atomic H adsorbed on fluorinated rutile TiO2(110), with 5.2 terminal F and 5.2 bridging F per nm², adsorbate loading of 0.87 per nm² by r2SCAN+rVV10 (remark: a self-trapped state could be lower; the gap nearly closes, so it's sensitive to the cell and method; the surface is metastable, as it has a lower form) -> Bader net charge on the adsorbed molecule or its fragments 0.75 e, change in vacuum level on adsorption -0.44 eV, absolute Hirshfeld spin moment of the adsorbate 0.00 μB
MoH2(cyclo[CCHCHCHCH])Cp adsorbed on Mo(110) by rev-vdW-DF2 -> net adsorbate charge (Bader partitioning of the electron density) -1.25 e, ΔΦ_ads at an area of 1.75 nm² per adsorbate -0.73 eV, ω_max of the adsorbate (harmonic) 3155 cm^-1
BuSH adsorbed on amorphous SiO2 with 4.1 F per nm², adsorbed without dissociation, 0.69/nm² by r2SCAN+rVV10 (remark: one small patch, and a learned potential made the glass; the surface is metastable, as it has a lower form) -> Bader net charge on the adsorbed molecule or its fragments 0.04 e, change in vacuum level on adsorption -0.13 eV
SiHI₂/PtSi(011), Si-terminated, axes b < a < c by rev-vdW-DF2 -> net adsorbate charge (Bader partitioning of the electron density) -0.05 e, ΔΦ_ads at an area of 1.58 nm² per adsorbate -0.09 eV, ω_max of the adsorbate (harmonic) 2150 cm^-1
CF4 adsorbed on Si(111), with one CH3 on each top Si atom, coverage 0.87 per nm², intact by r2SCAN+rVV10 -> Bader net charge on the adsorbed molecule or its fragments -0.02 e, change in vacuum level on adsorption -0.02 eV
SiH3(NMe2) adsorbed on Si0.5Ge0.5(100)-(2×1), with one H on each dimer atom, adsorbed without dissociation, 0.82/nm² by r2SCAN+rVV10 (remark: one random arrangement of the alloy) -> Bader net charge on the adsorbed molecule or its fragments -0.01 e, change in vacuum level on adsorption -0.16 eV
B adatom on Ni(111) by rev-vdW-DF2 -> net adsorbate charge (Bader partitioning of the electron density) 0.09 e, ΔΦ_ads at an area of 0.85 nm² per adsorbate 0.06 eV, ω_max of the adsorbate (harmonic) 561 cm^-1
SiH2OCH(CH2N(CH3)2)(CH3) adsorbed on Ni-terminated δ-Ni2Si(100) (axes b < a < c) by rev-vdW-DF2 -> net adsorbate charge (Bader partitioning of the electron density) 0.18 e, ΔΦ_ads at an area of 1.05 nm² per adsorbate -0.82 eV, ω_max of the adsorbate (harmonic) 3099 cm^-1
SiH₂ adsorbate on Rh(211) by rev-vdW-DF2 (remark: some starts fell apart, so it may be short-lived) -> net adsorbate charge (Bader partitioning of the electron density) 0.47 e, ΔΦ_ads at an area of 1.07 nm² per adsorbate -0.08 eV, ω_max of the adsorbate (harmonic) 1465 cm^-1
cyclo[C(C(C)(CH2))CHCHC(CH2)CHCH] adsorbed on Ru(0001) by rev-vdW-DF2 -> net adsorbate charge (Bader partitioning of the electron density) -1.06 e, ΔΦ_ads at an area of 1.59 nm² per adsorbate -0.73 eV, ω_max of the adsorbate (harmonic) 3085 cm^-1
CCN adsorbed on Co/Si-terminated CoSi(100) by rev-vdW-DF2 -> net adsorbate charge (Bader partitioning of the electron density) -1.76 e, ΔΦ_ads at an area of 1.17 nm² per adsorbate 0.33 eV, ω_max of the adsorbate (harmonic) 1988 cm^-1
CC(O)CC(CF₃)O on Al-terminated θ-CuAl₂(001) by rev-vdW-DF2 (remark: the surface itself rearranges) -> net adsorbate charge (Bader partitioning of the electron density) -3.91 e, ΔΦ_ads at an area of 1.83 nm² per adsorbate 0.70 eV, ω_max of the adsorbate (harmonic) 1572 cm^-1
BO adsorbed on Ir(211) by rev-vdW-DF2 -> net adsorbate charge (Bader partitioning of the electron density) -0.18 e, ΔΦ_ads at an area of 1.09 nm² per adsorbate 0.09 eV, ω_max of the adsorbate (harmonic) 1123 cm^-1
Zr(NEtMe)4 adsorbed on bare Pt(111), adsorbed without dissociation, 0.60/nm² by r2SCAN+rVV10 -> Bader net charge on the adsorbed molecule or its fragments 0.72 e, change in work function on adsorption (ΔΦ) -1.60 eV
Co(CH3C(CH2)CH3)(tmeda)Cl adsorbed on Al/Co-terminated CoAl(110), tmeda: tetramethylethylenediamine by rev-vdW-DF2 (remark: a bond is so stretched that an adsorbate may be little more than its pieces) -> net adsorbate charge (Bader partitioning of the electron density) -1.27 e, ΔΦ_ads at an area of 1.6 nm² per adsorbate -1.44 eV, ω_max of the adsorbate (harmonic) 3084 cm^-1
AlMe2Cl adsorbed on TiN(111), with a full layer of O in the places of the next N, coverage 1.08 per nm², intact by r2SCAN+rVV10 (remark: partly dissociated, with a bond stretched by over 18%; an idealized termination; a bond of the surface opens) -> Bader net charge on the adsorbed molecule or its fragments 0.24 e, change in work function on adsorption (ΔΦ) -0.59 eV